{"formula": "NbTa3S8", "case": "As atom occupying a S lattice site (As_S) (next to 1 Nb and 2 Ta) in a sheet, 1 in 24", "xc": "r²SCAN", "electron work function [eV]": 6.06}